Calculated properties

As3 Bi1 S6 [P21/m, #11], two-dimensional (2D) nanosheet, 1 layer by optB86b-vdW => computed E_g (direct) 0.992 eV
Ge2SeTe, Li substituting for Ge (3-fold site) in a sheet, 12.5% Li by DFT-PBEsol => thickness between the outermost atoms 3.090 Å, doped-site bond distance d_avg, averaged over the 3 nearest neighbours 2.738 Å, relative change in area per atom -3.671 %
monoclinic Ba2CoSi2O7, neutral Vac_Ba defect, 24-atom cell by DFT-PBEsol => net spin magnetization integrated over the cell 8 Bohr magnetons, highest spin magnetic moment among all atomic sites 2.791 Bohr magnetons
Nb2WS6 [C2/m], sheet, 1 layer by r2SCAN+D3(BJ) (remark: doubtful) => DOS within ~0.2 eV of E_F 0.335 states/eV per atom
Cr2Rh3Pt4 [C2/m] by vdW-DF-cx (remark: not the ground state) => DOS within ~0.2 eV of E_F 1.235 states/eV per atom, spin polarization near the Fermi level 26.50 %, highest spin magnetic moment among all atomic sites 2.203 Bohr magnetons
F2 O1 Sn2 [C2/m, #12], neutral Vac_Sn defect (3-fold site), 30-atom cell, from the pure elements by r2SCAN+rVV10 => formation energy 3.1 eV
(101) Fe3 Pd1 Pt2 surface [P4/mmm, #123], 10.4 Å film by DFT-HSE06 => vacuum work function 4.3 eV
(001) dysprosium orthoaluminate perovskite surface, 10.3 Å film by DFT-PBEsol (remark: doubtful) => highest spin magnetic moment among all atomic sites 4.837 Bohr magnetons
Al1 Ga2 Te4 [I-42m, #121] by AM05 => volume 32 Å³/atom
Nb1 Pt8 [I4/mmm, #139] by MVS => DOS within ~0.4 eV of E_F 0.773 states/eV per atom
Be1 Br3 Cs1 [R3m, #160], Se_Br defect, 1 in 27 by DFT-HSE06 (remark: doubtful: it relaxed to a cell whose proportions differ from the given one's by over 8%) => substitution energy E_sub 2.4 eV
(110) Mo3 Nb1 surface [Fm-3m, #225], 6.7 Å film by HSE12s => DOS within ~0.2 eV of E_F 0.931 states/eV per atom
Pd6 Pt2 V1 [Fmmm, #69] by DFT-HSE06 => computed band gap 0.0 eV
(110) Hf1 Mg1 Pt1 Zn1 surface [F-43m, #216], 9.1 Å film by SCAN+rVV10 => DOS within ~0.2 eV of E_F 0.552 states/eV per atom
ordered Si3.5Ge1.5C2 [P1, #1] by DFT-PBEsol => DOS within ~0.4 eV of E_F 0.148 states/eV per atom
Rh2Al5 [P63/mmc], Ga substituting for Al (next to 6 Al and 6 Rh), 1 in 20 by DFT-HSE06 => substitution energy E_sub 0.6 eV
Hf1 Pt1 Se6 Sn1 [Cm, #8], two-dimensional (2D) nanosheet, 1 layer by r2SCAN+D3(BJ)-ATM => formation energy -0.7 eV atom⁻¹
zinc metasilicate (ZnSiO3) [Ibam, #72], Sn_Si defect, 12.5% Sn by M06-SX => computed width of the largest electronic gap close to E_F 5.208 eV, computed highest occupied to lowest unoccupied eigenvalue gap 5.208 eV
Ca3 La4 [I4/mmm, #139] by SOGGA => DOS within ~0.2 eV of E_F 1.292 states/eV per atom
GdMnGe2O7 [Cmme] by RS-DDH => computed width of the largest electronic gap close to E_F 3.970 eV, computed highest occupied to lowest unoccupied eigenvalue gap 3.970 eV, highest spin magnetic moment among all atomic sites 6.943 Bohr magnetons
Ca3Mg4La [P4/mmm], (110) surface, 8.3 Å film by DFT-r2SCAN => surface energy γ 0.7 J/m^2
Co7 Nb1 [Fm-3m, #225], Ti_Nb defect, 1 in 4 by GAM (remark: doubtful) => DOS within ~0.4 eV of E_F 1.080 states/eV per atom, spin polarization near the Fermi level -77.77 %, net spin magnetization integrated over the cell 38.54 Bohr magnetons, highest spin magnetic moment among all atomic sites 2.039 Bohr magnetons
Mo1 Nb3 Ni1 Ti1 [I4/mmm, #139] by HSEsol => computed band gap 0.0 eV
LaMnFeSi2 [I-4m2], (100) surface, 5.9 Å film by DFT-r2SCAN => surface energy γ 1.5 J/m^2
(100) Fe1 La1 Ru1 Si2 surface [I-4m2, #119], 8.2 Å film by MACE-MPA-0 (machine-learned potential) => surface energy γ 1.6 J/m^2
(110) Ag1 Pd2 V1 surface [P4/mmm, #123], 3.9 Å film by DFT-PBEsol => surface energy γ 1.9 J/m^2
cobalt distannide (CoSn2) [I4/mcm, #140], Sb_Sn defect, 25% Sb by MS-B86bl => DOS within ~0.4 eV of E_F 0.544 states/eV per atom
Ba1 Ru1 Y3 [P63/mmc, #194] by DFT-r2SCAN => cell parameter a 7.907 Å, unit-cell edge length c 6.255 Å, ρ 4.953 g cm⁻³, ⟨d_NN⟩ 2.963 Å, shortest interatomic distance 2.729 Å
hexagonal Ti3Sn, Cd_Sn defect, 1 in 6 by DFT-r2SCAN => substitution energy E_sub 1.3 eV
(100) Al4 Cu2 Ir2 Ru1 surface [I-4m2, #119], 8.1 Å film by DFT-r2SCAN => surface energy γ 0.4 J/m^2
ZrCoGe [Cmc21] by optB88-vdW => computed band gap 0.0 eV
(110) Si1 Ta3 surface [I-4, #82], 14.4 Å film by r2SCAN+SOC (remark: doubtful: it includes the strain energy of another functional's geometry) => surface energy γ 2.6 J/m^2